Calculated properties

TiNbB4 in P6/mmm, (10-12) surface | PBEsol | γ_surf 2.82 J m-2